Crystal & Space group & Case & Theory & Remark & Result \\
\hline
reaction of the F⁻ anion with Si(OSiH3)F2–OSiH3 (model compound for SiO2) that cleaves the Si–O linkage in water & - & with 4 extra explicit water molecules and 1 M etchant, via an associative route & ωB97M-V/SMD//B3LYP-D4 & this method missed its lab check & Gibbs energy of the third intermediate relative to the separated reactants (adduct, 25 °C) 22.3 kJ/mol; Gibbs energy of the product complex relative to the separated reactants (25 °C) -3.5 kJ/mol \\
Ni at the Rh(111)/N-terminated wurtzite AlN(000-1) coincidence interface & - & A = 0.75 nm² per solute, coincidence lattice of 4:3 surface meshes, azimuthal rotation 30°, AlN strained by -0.1% and -0.1% & r²SCAN & this method missed its lab check; an idealized interface, with no sites tried inside the AlN & Rice-Wang change in the work of separation per solute atom (negative if embrittling) (solute on the Rh fracture surface) 0.14 eV; change in the work of separation per area (solute on the Rh fracture surface) 0.03 J/m² \\
Cl loss from SiHCl3* to give SiHCl2* and Cl* on the Si-terminated (111) facet of CoSi2 already carrying 5.4 Co adatoms per nm² & - & slab cell with a surface area of 1.12 nm² & harmonic transition-state theory on r2SCAN+rVV10//rev-vdW-DF2 & the same calculation in rev-vdW-DF2 missed its lab check on clean surfaces' barriers; may include the slab's own magnetism; the program warned about an electronic state; DFT didn't follow the whole path & log10 of the backward rate constant in s⁻¹ (300 °C, per site at unit coverages) -5.9; log10 of the reaction probability per collision from the gas (300 °C) -0.1 \\
inward diffusion of H at the Ni/Si-terminated NiSi(111) surface & - & axes b < a < c, the most weakly bound atom of an adsorbed layer of 10.4 H atoms/nm² (8 per cell), with the others left on the surface, from its most stable site up to 2.15 Å deep to that 2.15 to 4.3 Å deep & BEEF-vdW on rescaled rev-vdW-DF2 geometries & not checked against measurements; not the effective barrier, as the route passes a lower minimum that would trap the atom & energy of the saddle point relative to the starting site (without zero-point energy) 0.91 eV \\
HCl-assisted oxidation by H2O2 in water of the Ge-Si bond in a GeH(OH)2-SiH3 cluster representing SiGe & - & 3 more explicit waters, c(etchant) = 1 mol/L, etchant preassembled, oxidation in multiple steps & r2SCAN-D4/SMD//B3LYP-D4 & this method missed its lab check & Gibbs energy of the reactant complex relative to the separated reactants (25 °C) 3.4 kJ/mol; Gibbs energy of the first intermediate relative to the separated reactants (with the bond whole, 25 °C) 49.2 kJ/mol; Gibbs energy of the second intermediate relative to the separated reactants (with the bond broken and nothing in its place, 25 °C) 32.9 kJ/mol; Gibbs energy of the third transition state relative to the separated reactants (3 H transfers, 25 °C) 35.6 kJ/mol; Gibbs energy of the third intermediate relative to the separated reactants (with the bond broken and nothing in its place, 25 °C) 6.2 kJ/mol; Gibbs energy of the fourth transition state relative to the separated reactants (Ge-O forms, O-O breaks and 2 H transfers, 25 °C) 23.6 kJ/mol \\
C-type yttrium oxide & - & calcium-zirconium pair (Ca_{Y}–Zr_{Y}), ground-state configuration in each charge state & DD-r2SCAN & not checked against measurements & relaxation volume (charge +1, Fermi level at the valence band top) -3.9 Å³; relaxation volume (charge +1, Fermi level at the conduction band bottom) 0.7 Å³ \\
normal C-C bond near the interface between SiO2 and the polar faces of 4H-SiC (model 4) & - & 1.1 Å into the 4H-SiC from interface 1, the Si face, (0001), of 4H-SiC against SiO2, total charge 0, reaction: C-C + H2S → C-SH + H-C & RPBE & one path at one site in one model; an end point may not be fully relaxed; not checked against measurements & energy of the initial state relative to the neutral site alone and H2S in the gas 2.50 eV \\
rhombohedral yttrium oxyfluoride & No. 166 & arsenic at the fluorine position & r2SCAN with HSE06 band edges & an unsure finite-size correction; the host's gap may be too narrow & transition level above valence band (+6/+4) 1.50 eV; transition level below conduction band (+6/+4) 5.14 eV \\
•Ge(Ge)_3 with added NH2 near the interface between GeO2 and Ge(001) & - & located in Ge, interface 2 at a distance of 1.4 Å & HISS & one site in one model; shallow levels aren't counted; a lower structure may be missing; the passivant also bonds to other atoms; its depth differs with its charge & stable charge across the gap of Ge 0.00 e \\
the gas-phase protolysis Nb(CH3)3Cl2 + N2H4 → Nb(NH2NH)(CH3)2Cl2 + CH4 & - & - & transition-state theory with Eckart tunneling on CCSD(T)//ωB97X-D3(BJ) & the same calculation in ωB97M-V missed its lab check on rates; its basis overbinds saddles with such heavy atoms, so the barrier is probably too low & log10 of the rate constant in cm³ molecule⁻¹ s⁻¹ (100 °C, high-pressure limit) -16.6; log10 of the rate constant in cm³ molecule⁻¹ s⁻¹ (200 °C, high-pressure limit) -16.4; log10 of the rate constant in cm³ molecule⁻¹ s⁻¹ (300 °C, high-pressure limit) -16.2; log10 of the rate constant in cm³ molecule⁻¹ s⁻¹ (400 °C, high-pressure limit) -16.1 \\
loss of H⁺ and H2O from [Mn(C5H7O2)(H2O)4]⁺ to give [Mn(C5H7O2)(OH)(H2O)2] in water & - & ligand, in any protonation state: acetylacetonate & ωB97M-V/C-PCM//B3LYP-D4 with no outer waters and a literature proton hydration energy & the same calculation in ωB97M-V/SMD missed its lab check & pKa at 25 °C 11.5 \\
one additional Br atom incorporated in an amorphous MoN matrix & - & in one cell, at the most stable site, with nearby atoms Mo 2.49, Mo 2.54, Mo 2.57, N 2.64, Mo 2.81, N 2.83, N 2.83, N 2.86 Å away & r²SCAN & a most stable site has a host atom moved to another place, and a lower one may have been missed; a learned potential made the glass & vibrational frequency of Br in the fixed host (lowest of three modes) 142 cm⁻¹; vibrational frequency of Br in the fixed host (middle of three modes) 185 cm⁻¹; vibrational frequency of Br in the fixed host (highest of three modes) 268 cm⁻¹ \\
rutile germanium dioxide & No. 136 & vacancy on the germanium sublattice, spin-polarized, total moment 1 μB at charge state -3 and 0 μB at charge state -4 & HISS & such values missed their lab check & emission width at 0 K (hole capture at charge -4) 0.62 eV \\
gaseous Hf(OMe)4(thf) & - & name: tetramethoxo(tetrahydrofuran)hafnium & binary-encounter-Bethe (BEB) theory on G0W0 levels//ωB97X-D3(BJ) & not checked against measurements & total electron-impact ionization cross section at 70 eV 37.5 Å²; total electron-impact ionization cross section at 100 eV 37.1 Å²; total electron-impact ionization cross section at 200 eV 30.2 Å²; total electron-impact ionization cross section at 500 eV 18.0 Å²; total electron-impact ionization cross section at 1000 eV 11.0 Å² \\
hydroxylated (101) face of α-cristobalite SiO2 with 4.9 OH nm⁻² present as single silanols & - & band of the Si-O stretch of O bonded to Si and Y (the lower in wavenumber of 2 such; one mode per cell) at the reacting site after the step Y-O-H* + HfCl4 → Y-O-HfCl3* + HCl (earlier: YCp3 binds at O-H and loses Cp as CpH, then H2O replaces the grafted group's Cp with OH, releasing CpH (twice)), 1.6 nm² per periodic cell & rev-vdW-DF2 & one OH had gained or lost an atom beforehand, which the equation doesn't show; the product may have lower forms & mean length of the stretching bonds 1.595 Å \\
Pd3Be & No. 63 & (001) single crystal, transport along [100], fully diffuse surface scattering (p = 0) & r2SCAN + a Boltzmann size-effect model & not checked against measurements; its bulk resistivity comes from a calculation that missed its lab check & square-wire resistivity at 295 K (5 nm wide) 10.6 μΩ cm; square-wire resistivity at 295 K (10 nm wide) 7.49 μΩ cm; square-wire resistivity at 295 K (20 nm wide) 5.78 μΩ cm \\
hexagonal La2O3(0001) hydroxylated to 10.0 OH/nm² & - & reaction O-AlMe(OiPr)* + H2O → O-Al(OH)(OiPr)* + CH4 (co-reactant's ligand exchange; following O-H* + AlMe2(OiPr) → O-AlMe(OiPr)* + CH4; the grafted Al is bonded to one O and one OH of the surface), in-plane supercell area 1.20 nm² & rev-vdW-DF2//r2SCAN+rVV10 & not checked against measurements & adsorption energy before reaction (negative if bound) -0.69 eV; reaction energy (from the separated reactants to the separated products) -1.56 eV; reaction energy (from the separated reactants to the adsorbed products, before desorption) -1.73 eV; desorption energy of the gaseous product 0.17 eV \\
SiH2I2(ads) → SiH2I(ads) + I(ads) over I-precovered (5.1 per nm²) Co/Si-terminated CoSi(100) & - & slab cell with a surface area of 1.17 nm² & rev-vdW-DF2 & this method missed its lab check on clean surfaces' barriers; the layer rearranges into a higher form than its reference, and a lower one may exist; the search may have missed a lower arrangement of the layer; only an estimate, as no saddle converged; it binds differently on the clean surface & energy of the transition state less that on the clean surface, both relative to the gas 3.23 eV \\
3-atom Sb cluster on the Pt(111) surface & - & no chemical reaction with the support & r2SCAN+rVV10 & this method missed its lab check; a larger cell may hold a lower, longer shape; the program warned about an electronic state & energy of the heaped or upright form less the flat-lying form 3.07 eV \\
charge-compensated Gd-doped HfO2, space group Pbcn (No. 60), 6.25% cation-site doping, 1.56% of O sites vacant & - & polar-phase (111) in-plane lattice, ε_∥ = +2%, this phase in its lowest-energy epitaxial orientation, single quasirandom Hf30Gd2O63 supercell & r2SCAN+rVV10 & not checked against measurements & shortest edge of the pseudocubic cell 5.041 Å; middle edge of the pseudocubic cell 5.195 Å; longest edge of the pseudocubic cell 5.490 Å \\
amorphous In-Ga-O with In:Ga = 1:2 & - & O atom (bonded to 1 In and 2 Ga; 2.87 Å from the defect) at an O vacancy with one H 2.3 Å away (charge -1; as H on metal; the missing O was bonded to 1 In and 3 Ga; the metals nearest to the vacant site are Ga at 1.6 Å, Ga at 1.7 Å, Ga at 2.3 Å, In at 2.7 Å and Ga at 3.3 Å) & r²SCAN & not checked against measurements; a learned potential made the glass; metals trap two of the electrons, and in HSE06 such forms are almost never as stable as charge +1; without the cell's charged background, about 0.2 eV higher per unit of positive charge; with the core hole its sign may differ & initial-state O 1s binding-energy shift (relative to its element's mean in the defect-free film) -0.29 eV; initial-state O 1s binding-energy shift (relative to the same atom without the defect) -0.05 eV \\
initially bare TiN(100), then modified (added H: 5.6 per nm²) & - & recoil ejection of TiH from the surface, kick along the outward normal to the group TiH as a whole with ligands that it shared with its neighbours, which has 4 Ti-N and 3 H-Ti bonds to the surface and whose Ti lies 2.37 Å below the highest atom, 0.71 nm² cell at 0 K & RPBE on r2SCAN geometries & not checked against measurements & frozen-atom removal energy (to take neutral TiH far away with every atom frozen) 8.05 eV \\
oxidation of the Ge–Ge bond in the germanium cluster model GeH2(GeH3)–GeH3 by HO2⁻ in aqueous solution & - & concerted oxidation with 4 additional explicit waters, etchant concentration 1 mol L⁻¹ & ωB97M-V/SMD//B3LYP-D4 & this method missed its lab check; the change with temperature is unreliable; probably too high, as this functional overestimates saddles with a long O-O bond; ωB97M-V's barriers for Ge and SiGe are far above those from measured etch rates & Gibbs energy barrier at 80 °C (largest rise from the reactants or any minimum reached first) 132.2 kJ/mol; log10 of the Eyring rate per bond in s⁻¹ (80 °C, 1 mol/L of etchant) -6.7 \\
deposition of MoSi2(s) from MoCl4(g) and 8 SiH2I2(g), releasing 4 SiI4(g), 2 SiCl2(g) and 8 H2(g) & - & - & RPBE//rev-vdW-DF2 & this method missed its lab check, putting depositions too far uphill & electronic reaction energy -0.35 eV; reaction free energy with each gas at 1 bar (200 °C) -2.61 eV; reaction free energy with each gas at 1 bar (300 °C) -3.02 eV; reaction free energy with each gas at 1 bar (400 °C) -3.44 eV \\
the reaction CH3CH2I* → CH2CH2I* + H* on Mo(110) precovered with 2.9 (CH3)3CN per nm² & - & 1.75 nm² cell & harmonic transition-state theory on rev-vdW-DF2 & this method missed its lab check on clean surfaces' barriers; the barrier may be too high, as the path starts above the reactants' lowest state; the path may rise further; only an estimate, as no saddle converged; further bonds break past the saddle & log10 of the forward rate constant in s⁻¹ (200 °C) 4.5; log10 of the forward rate constant in s⁻¹ (300 °C) 5.8; log10 of the forward rate constant in s⁻¹ (400 °C) 6.7 \\
α-Ga2O3 (R-3c) with Hf on 1.56% of the Ga sites (6.5×10²⁰ cm⁻³) & - & periodic array of neutral dopants, at the undoped r2SCAN lattice, no spin-orbit coupling & TASK on r2SCAN geometries & the same calculation in HSE06 missed its lab check & computed change in the band gap on doping (between the host-like band edges) 0.040 eV \\
a free-standing (101) film of 6 cation layers cut from tetragonal (P42/nmc) ZrO2 & - & indexed on a 3.6 × 3.6 × 5.2 Å cell, bare, doped with 1 Nb for Zr and 1 N for O per 45 Å² cell, dopants in the second cation layer & r2SCAN on r2SCAN+rVV10 geometries & the same calculation in r2SCAN+rVV10 missed its lab check & segregation energy from the film's middle (negative if favorable) -0.126 eV per Nb \\
V_N defect in the interface region of SiO2 on GaN(1-100) & - & 0.5 Å from interface 1 on the GaN side, at a site with 3 Ga and 1 Si nearest neighbours & HISS & one site in one model; the defect moves or rebonds away from this site; includes a wider rearrangement of the stack; the same calculation in HSE06 missed its lab check & transition level above valence band of GaN (+3/+1) 2.12 eV \\
H_i in a-In-Hf-Zn-O (In:Hf:Zn = 3:1:2) & - & 145-atom supercell, sample 2 & HISS + transition-state theory with r2SCAN prefactors & a learned potential made the glass; the activation energy is too high, to judge by measurements on In-Ga-Zn oxides & activation energy of the defect's diffusivity (charge +1, 100 to 400 °C) 1.22 eV; log10 of the diffusivity's Arrhenius prefactor in cm²/s (charge +1, 100 to 400 °C) -1.2 \\
Ti–O bond cleavage by H3PO4 in the titanium silicate cluster model Ti(OSiH3)2(OH)-OSiH3 in aqueous solution & - & pathway with the entering group first bound to the metal, at 1 M etchant with 3 more explicit waters & r2SCAN-D4/SMD//B3LYP-D4 & this method missed its lab check; no saddle was found, so a constrained structure stands in for it; includes the metal's uptake of water; the metal may hold too few waters; forms with a further bridge, which can be much lower, were left out & Gibbs energy of the third transition state relative to the separated reactants (Ti-O breaks, 25 °C) 18.7 kJ/mol \\
O interstitial in an amorphous In-Zn mixed oxide (In:Zn = 1:1 by moles of metal) & - & at a site where it rests at charge 0 as a peroxide ion, with O bonded to Zn at 1.99 Å, Zn at 2.16 Å, In at 2.21 Å, and O bonded to Zn at 2.12 Å, Zn at 2.19 Å, In at 2.30 Å & DD-PBE0 & a learned potential made the glass; not checked against measurements, and a related check on crystals missed; a single hole may be bound too weakly; one site in one model; includes a lasting rearrangement of the glass & effective correlation energy U -0.69 eV \\
CpNiNO/SiH2Cl2 thermal ALD of NiSi2 on Si-terminated NiSi2(111) & - & doses: 10 Pa for 2 s then 100 Pa for 10 s, with 5 s purges & a mean-field microkinetic model on optB88-vdW//rev-vdW-DF2 (worse than guessing on published processes) & this model missed its lab check; growth from the precursor alone may be false; the model has no sink for the precursor's carbon, so any that stays limits growth; some by-products' volatility is assumed; saturation is unsure, as dense layers rebuild the surface; no growth of NiSi2, with solid SiO2 favoured; that may be false, as this functional puts deposition too far uphill; not yet steady & net Si growth per cycle (300 °C) 0.11 atoms/nm² \\